Simulation summary

According to transition-state theory on rev-vdW-DF2//r²SCAN+rVV10, the reaction Ru(acac)2(CO)2 → Ru(acac)(CO)2* + acac* (Ru(acac)2(CO)2 = bis(acetylacetonato)dicarbonylruthenium) on clean W(110) surface (cell footprint 1.48 nm², gas pressure set to 10 Pa) (remark: this method missed its lab check on sticking probabilities; crowded by its periodic images; the adsorbed molecule has a nearly broken bond; the saddle covers only part of the step) has a log10 of the rate constant of the reaction from the adsorbed state in s⁻¹ (250 °C) of 12.7 and a log10 of the forward rate per site in s⁻¹, ignoring the reverse reaction (250 °C) of 4.1.
At the r²SCAN+rVV10//rev-vdW-DF2 level, cyclo[CCCHCHCH] adsorbed on Al/Rh-terminated RhAl(110) (remark: the same calculation in rev-vdW-DF2 missed its lab check) shows a formation energy (against CH4(g) and H2(g)) of 6.88 eV.
According to r²SCAN+rVV10, the reaction Ru(dmbd)(CO)3 → C9H9O3Ru* + H* (by C-H scission; Ru(dmbd)(CO)3 = tricarbonyl(2,3-dimethylbutadiene)ruthenium) on wurtzite CoO(0001) with 5.7 bridging OH per nm² (a model of native cobalt oxide) (1.40 nm² periodic slab model) (remark: this method missed its lab check on barriers; a lower path may exist) has an activation barrier (from the adsorbed state) of 1.04 eV and a transition-state energy (relative to the separated reactants) of 0.26 eV.
At the ωB97M-V//ωB97X-D3(BJ) level, the gas-phase dissociative ionization e⁻ + ZrCpH3 → ZrH3⁺ + Cp + 2 e⁻ (remark: not checked against measurements) shows a thermochemical threshold energy at 0 K of 12.09 eV.